Calculated properties

crystal, symmetry, functional, result, lab value
FeHf₂ZrN₅, No. 1, r²SCAN, density 8.67 g/cm^3; decomposition energy (negative if stable) 69 meV per atom; cohesive energy per atom 6.63 eV per atom, -
ZrSi6, Cmcm, r²SCAN, density 3.18 g/cm^3; decomposition energy (negative if stable) 34 meV per atom; cohesive energy per atom 5.06 eV per atom; D(EF) 0.12 per eV per atom, -
pyrite-type ZnO₂, -, r²SCAN, net spin moment 0.00 Bohr magnetons per atom, -
NiSe, No. 131, r²SCAN, ΔEf -0.23 eV per atom, NiSe (phase not stated): formation enthalpy = -14.1 kcal/mol (298 K)